| compound | symmetry | case | theory | remark | magnetic moment [μB per atom] | measured |
|---|---|---|---|---|---|---|
| TiMnPtIn | F-43m | on the lattice of TiMnPtAl | PBEsol | - | 0.00 | - |
| SnFeTh₂N₂As₂ | No. 115 | - | PBEsol | - | 0.24 | - |
| diiron carbide | No. 140 | at 8 GPa | BLYP | - | 1.11 | Fe2C (ε) at ambient pressure: saturation moment per atom = 1.15 μB |
| AlCoRhMn | No. 131 | - | PBEsol | - | 1.01 | - |
| L12 Fe₃Ge | - | ↑↑↓ spin order | PBEsol | - | 0.47 | Fe3Ge (cubic, Pm-3m): saturation moment per atom = 1.65 μB |
| CsCrTe2 | R3m | at 1.5 GPa | PBEsol | - | 0.75 | - |
| Ir3Fe3Pd | Cmcm | at 9 GPa | SCAN | - | 0.00 | - |
| TaMo3O8 | R-3 | - | MS0 | - | 0.58 | - |
| Co2NiPd | P21/m | - | r2SCAN | - | 1.21 | - |
| CoVHfSi₂ | No. 119 | - | PBEsol | - | 0.47 | - |
| VHfO₄ | No. 113 | using the HfNbO₄ cell parameters | HSEsol | - | 0.17 | - |
| Co₄Fe₄N | No. 139 | under +1.2% shear between [110] and [001] | PBEsol | - | 1.74 | - |
| FeMo₃Hf₂ | No. 166 | - | PBEsol | - | 0.18 | - |
| Sc2TiGe | Cmcm | - | AM05 | - | 0.57 | - |
| V₃NiTl₂O₈ | No. 166 | - | r2SCAN | - | 0.52 | - |
| Co₂PdFe₂Mn | No. 99 | - | HSE06 | - | 2.48 | - |
| Pd₂CoMn | No. 12 | - | rVV10 | - | 1.50 | - |
| YGdP₂ | No. 166 | - | r2SCAN | - | 1.75 | - |
| KGdSe₂ | No. 166 | - | WC | - | 1.75 | - |
| FeY₂C | No. 71 | ferromagnetic | r2SCAN+SOC | - | 0.38 | - |
| Cu₄AgCo₃ | No. 8 | under +3.38% shear between [100] and [010] | HSE06 | doubtful: the cells may be in different spin or electronic states, so their differences needn't come from the stated change | 0.74 | - |
| GaNi₂Co | No. 123 | -2% isotropic strain within the (001) plane | TM | - | 0.51 | - |
| LiRu₂Mn | No. 166 | at 3 GPa | PBEsol | - | 0.00 | - |
| FeSCl₇ | No. 1 | - | HSE06+D3(BJ) | - | 0.56 | - |
| Mn₂ScB₆ | No. 71 | magnetic moments reversed on every other (110) plane | LDA | - | 0.00 | - |
| LiAu₆Mn | No. 12 | - | r2SCAN | - | 0.57 | - |
| CrMg₄STe₄ | No. 82 | - | HSE06 | - | 0.40 | - |
| Ni₈Fe₂Mn | No. 12 | +2.4% uniaxial deformation along [100] | r2SCAN | - | 1.34 | - |
| Mn₃TaHf₂ | No. 166 | - | PBEsol | - | 0.30 | - |
| ScGdSi | No. 139 | +3% isotropic strain within the (001) plane | PBEsol+SOC | - | 2.60 | - |
| GdCsTe₂ | No. 194 | - | LDA | - | 1.75 | - |
| Mn₂Ge | No. 194 | - | WC | - | 1.32 | - |